DFT results

When the (100) surface of BiNiO4 [I41md] is calculated with r2SCAN+U (remark: with the H2O split), the adsorption energy of H2O on a metal or metalloid ion is -1.42 eV and the adsorption energy of CO on a metal or metalloid ion less that of H2O is 1.07 eV. We ran r²SCAN on orthorhombic Zr2Zn3Al intermetallic [Pmm2] and found that its volume is 17.2 Å³ per atom. When a neutral selenium-site vacancy (V_Se) in tetragonal Tl2HgSnSe4 (thallium mercury tin selenide) [I-42m] is calculated with r2SCAN+rVV10, the change of the net moment by a vacancy is 0.00 μB. When the (110) cubic PdP4F12 surface [I-43m] is calculated with r2SCAN+rVV10, the ionization potential is 6.94 eV. When Sc5Si2Bi2 [Cmce] is calculated with r²SCAN, the shear modulus is 45 GPa and the Young's modulus is 112 GPa. When the (230) surface of MgAl2SiN4 [Pmn21] is calculated with r²SCAN, the surface energy is 2.24 J/m². We ran r²SCAN on Mg2MnIr5B2 [P4/mbm] and found that its largest atomic moment is 3.42 μB, its magnetisation is 0.00 T, its size of the spin polarisation at Fermi level is 0.00 % and its lead of parallel spins over the best other order is -127 meV per magnetic atom. When the (010) face of orthorhombic Fe5Ir intermetallic [Cmmm] is calculated with r²SCAN, the work function is 3.59 eV.